First-principles data

delafossite CuGaO2 [R-3m], zirconium at the copper position, with 25% zirconium
functional: TASK
remark: doubtful: the moment doesn't fit the electron count, so bands are partly filled on this k-mesh
net spin magnetization integrated over the cell: 2.881 μB
highest spin magnetic moment among all atomic sites: 1.064 μB

Ba2BiNbO6 [I4/m], neutral niobium on the bismuth site, 40-site supercell
functional: GGA-PBEsol
remark: doubtful: the moment doesn't fit the electron count, so bands are partly filled on this k-mesh
net spin magnetization integrated over the cell: 1.778 μB
highest spin magnetic moment among all atomic sites: 0.518 μB

La4NS3Cl3 [P63mc], C substituting for N, 1 in 4
functional: GGA-PBEsol
net spin magnetization integrated over the cell: 1 μB
highest spin magnetic moment among all atomic sites: 0.506 μB

ZnVAlO4 [Imma], titanium at the vanadium position, 1 of 4 replaced
functional: HSEsol
net spin magnetization integrated over the cell: 7 μB
highest spin magnetic moment among all atomic sites: 1.831 μB

Ca3SnF2 [Cmcm], sodium at the calcium position (4-fold site), 1 of 12 replaced
functional: DFT-LDA
net spin magnetization integrated over the cell: 0.920 μB
highest spin magnetic moment among all atomic sites: 0.143 μB

Li2O [Fm-3m], arsenic at the oxygen position, 1 of 16 replaced
functional: PBEsol+SOC
net spin magnetization integrated over the cell: 0.979 μB
highest spin magnetic moment among all atomic sites: 0.313 μB
highest atom-resolved orbital moment mL in absolute value: 0.169 μB

zinc blende InSb, gadolinium at the indium position, 1 of 16 replaced
functional: LDA+U
remark: doubtful
net spin magnetization integrated over the cell: 7.242 μB
highest spin magnetic moment among all atomic sites: 6.951 μB

Ba2BiTaO6 [C2/m], Ru substituting for Ta, 1 in 4
functional: N12
net spin magnetization integrated over the cell: 3 μB
highest spin magnetic moment among all atomic sites: 1.923 μB